First-principles data

crystal	space group	system	functional	remark	lattice thermal conductivity at 300 K with a boundary scattering length of 20 nm [W m-1 K-1]	lattice thermal conductivity at 300 K with a boundary scattering length of 100 nm [W m-1 K-1]	lattice thermal conductivity at 300 K with a boundary scattering length of 1000 nm [W m-1 K-1]
4H-SiC	P63mc, hexagonal	Li_i, 4H polytype, charge +1, no free-carrier scattering, 1e20 defects/cm³, averaged over directions	r2SCAN + T-matrix and Boltzmann transport	this method missed its lab check on dopants that give free carriers; the defect's scattering is probably a little low	28.5	75.1	181